With AM05, we obtain for the (100) face of ordered Cd0.2Hg0.8Se (space group I-4m2, No. 119) (4.4 Å film) an ionization potential (IP) of 5.5 eV.
With GGA-PBEsol, we obtain for a (001) slab of SrS (strontium monosulfide) (about 12 Å thick, with Mg for the outermost Sr) an ionization potential (IP) of 5.8 eV.
With GGA-PBEsol, we obtain for PbGeO3 (lead metagermanate) (space group C2/m, No. 12) a static k value of 17.
Calculations on a 2D sheet of Ni3 O4 Sn1 with GGA-PBE (remark: doubtful) yield a work function of 4.4 eV.
Calculations on a Zn substitutional on Ga (Zn_Ga) in CuAu-I-type GaSb0.5As0.5 (1 in 16) with MACE-MPA-0 (machine-learned potential) yield an energy of substitution of 0.1 eV.
Calculations on ordered Al0.75Ga0.25Sb (space group P-43m, No. 215) with GGA-PBE (remark: doubtful) yield a static k value of 16.
With HSE06@PBE, we obtain for a sheet of InGaSSe (space group R3m) (3 layers) (remark: doubtful) an ionization potential (IP) of 6.5 eV.
Calculations on a (001) slab of In (indium metal) (about 11 Å thick, with Al for the outermost In) with GGA-PBE (remark: doubtful: the k-mesh, or the interpolation on it, may be too coarse) yield a density of electronic states g(E) within roughly 0.2 eV on either side of the Fermi level of 0.604 states/eV per atom.
With GGA-PBE, we obtain for a neutral vacant Si site (Va_Si) (next to 1 Ge and 3 Si) in ordered Si0.875Ge0.125 (space group P-43m, No. 215) (32-atom cell) a mean radial shift ⟨Δr⟩ of the defect's first neighbours (negative if inward) of -0.116 angstrom and a maximum displacement of a host atom from its unrelaxed position of 0.293 angstrom.
With GGA-PBEsol, we obtain for Ge1 O7 Sc2 Si1 (space group Cm, No. 8) a Debye characteristic temperature from elastic data of 574.1 K.
With PBEsol+D3, we obtain for a Si substitutional on Sb (Si_Sb) (site 3 of 4) in a sheet of S1 Sb6 Se4 Te4 (16.7% Si) (remark: doubtful) a work function of 4.8 eV.
With PET-OMat-S (machine-learned potential), we obtain for LuSi2 (space group P6/mmm) a ΔHf of -0.4 eV atom⁻¹.